Computed values

α-gallium(III) oxide (space group #167), sodium substituting for gallium, direction-averaged, q = -2, n_def = 1e20 cm⁻³, carrier-phonon scattering not included / r2SCAN + T-matrix and Boltzmann transport (remark: this method missed its lab check on dopants that give free carriers) / lattice thermal conductivity at 300 K (with only the defect's mass change): 15.9 W/(m K)
amorphous In-Ga oxide (In:Ga = 1:1), O atom (bonded to 3 In and 1 Ga at 1.93 to 2.39 Å), defect-free, quenched sample 2 / r2SCAN with semicore states (remark: such values missed their lab check; a learned potential made the glass) / quadrupole coupling C_Q of ¹⁷O: -1.37 MHz
loss of OH from MoO2Cl(OH) to give MoO2Cl in the gas phase / ωB97M-V//ωB97X-D3(BJ) (remark: not checked against measurements) / bond dissociation energy at 0 K: 4.50 eV
c-silicon, boron-indium pair (B_Si–In_Si), μ_tot(q = -1) = 1 μB, μ_tot(q = -2) = 0 μB / r²SCAN (remark: the pair isn't bound at some charges) / mass-weighted displacement ΔQ between the charge states (-1/-2): 1.20 amu^½ Å / largest displacement of an atom between the charge states (-1/-2): 0.07 Å
single Ag atom on Se-deficient freestanding monolayer 1T-HfSe2, one Se atom removed from the top surface / rev-vdW-DF2 on r2SCAN+rVV10 geometries (remark: the same calculation in r2SCAN+rVV10 missed its lab check) / binding energy (at its deepest site, against the free atom, positive if bound): 2.90 eV / energy relative to the free atom (at the transition state for passing through): -0.62 eV / energy relative to an adatom on the pristine sheet (at its deepest site): -1.58 eV / energy relative to an adatom on the pristine sheet (at the transition state for passing through): 0.70 eV
amorphous TiO2 with 4.1 OH per nm², full inhibitor layer of bis(dimethylamino)dimethylsilane (bound by SiMe2(NMe2)2 + H* → SiC4H12N* + C2H7N), 1.46 nm² cell, 2.0 molecules per nm² / r2SCAN+rVV10 (remark: one patch of a glass that a learned potential made) / highest occupied level of the slab (relative to vacuum): -5.00 eV / lowest unoccupied level of the slab (relative to vacuum): -3.66 eV
amorphous Ga-Zn mixed oxide with a molar Ga-to-Zn ratio of 1:2, O atom (bonded to 1 Ga and 3 Zn; 3.99 Å from the defect) at interstitial H (charge -1; as H on metal; nearest metals Zn at 1.6 Å, Zn at 1.7 Å, Zn at 2.9 Å, Ga at 3.0 Å and Zn at 3.2 Å) / r²SCAN (remark: not checked against measurements; a learned potential made the glass; usually not the lowest form at this charge; without the cell's charged background, about 0.2 eV higher per unit of positive charge; with the core hole its sign may differ) / initial-state O 1s binding-energy shift (relative to its element's mean in the defect-free film): -0.15 eV / initial-state O 1s binding-energy shift (relative to the same atom without the defect): -0.08 eV
gas-phase ion-pair formation e⁻ + La(vinyl)Cl2 → LaCl2⁺ + C2H3⁻ + e⁻ / PBE0-D3(BJ)//ωB97X-D3(BJ) (remark: not checked against measurements) / thermochemical threshold energy at 0 K: 8.74 eV
an isolated pair of neutral Cs and Tl atoms, lowest electronic state found, relative to the separate atoms / scalar-relativistic LDA (remark: not checked against measurements) / interaction energy (0.4 Å apart): 9303.1 eV / interaction energy (0.45 Å apart): 6534.1 eV / interaction energy (0.5 Å apart): 4748.8 eV / interaction energy (0.6 Å apart): 2654.0 eV / interaction energy (0.7 Å apart): 1542.8 eV / interaction energy (0.8 Å apart): 944.3 eV
gas-phase EI fragmentation OsOF3 + e⁻ → [OsF3]⁺ + O + 2e⁻ / CCSD(T)//ωB97X-D3(BJ) (remark: not checked against measurements; some of this molecule's thresholds have a large triples correction) / thermochemical threshold energy at 0 K: 15.21 eV
oxidative attack of H2O2 in water on the Si–Si bond of SiH2-Si at a (100)-type edge of the hydrogen-terminated Si10 cage model of silicon, stepwise oxidative pathway, 1 M etchant, 3 added explicit waters / ωB97M-V/C-PCM//B3LYP-D4 (remark: this method missed its lab check; in ωB97M-V/SMD it lies below a neighboring minimum, so is no barrier from that side) / Gibbs energy of the first transition state relative to the separated reactants (Si-O forms and 2 H transfers, 25 °C): 113.4 kJ/mol
Sc-substituted polar orthorhombic ZrO2 with Sc on 6.25% of cation sites and 1.56% of the O sites vacant to compensate it, (001)-oriented film at 0% epitaxial strain, biaxial, one Zr30Sc2O63 special quasirandom structure, uniform switching through the t-phase / r2SCAN+rVV10 / volume per cation site (at the transition state): 33.91 Å³ / computed band gap (at the transition state): 4.25 eV
amorphous In-Ga oxide (In:Ga = 3:1), O atom (bonded to 2 In and 1 Ga at 1.92 to 2.11 Å), defect-free, quenched sample 4 / HSE06 on r2SCAN geometries (remark: such values missed their lab check; a learned potential made the glass) / quadrupole coupling C_Q of ¹⁷O: 4.73 MHz
CH3CH(CH3)CH3 adsorbed on Si-terminated tetragonal WSi2(112) / optB88-vdW//rev-vdW-DF2 (remark: the same calculation in rev-vdW-DF2 missed its lab check) / adsorption energy (negative if bound): -0.50 eV / formation energy (against CH4(g) and H2(g)): 1.40 eV
zinc-blende Si0.5Ge0.5, boron-vacancy pair (B_Si–v_Ge), ordered compound, not a random alloy, M_tot(q = 0) = 1 μB, M_tot(q = -1) = 0 μB / r2SCAN + one-dimensional multiphonon theory with HSE06 coupling (remark: the same atoms are lower as another defect; the spin is unsure; from an extrapolated curve; other routes probably dominate; near or past the s-wave limit, so it only shows fast capture; such values missed their lab check badly, and real capture can be far faster) / direct multiphonon capture cross-section at 300 K (hole capture at charge -1): 1.1e-13 cm²
gaseous SiMe2(NEt2), name: (diethylamido)dimethylsilicon / B2GP-PLYP-D3(BJ)//ωB97X-D3(BJ) (remark: not checked against measurements) / vertical ionization energy: 6.23 eV / adiabatic ionization energy: 5.24 eV / vertical electron affinity: 0.09 eV / adiabatic electron affinity: 0.78 eV / anion vertical detachment energy: 1.53 eV